formula & symmetry & functional & result \\
\hline
rhombohedral MoAl & #166 & DFT-PBE & density of electronic states g(E) within roughly 0.2 eV on either side of the Fermi level 0.646 states/eV per atom; mean Fermi speed 5.756 10⁵ m/s \\
PbReO3 & P63mc & PW91 & density of electronic states g(E) within roughly 0.2 eV on either side of the Fermi level 0.433 states/eV per atom \\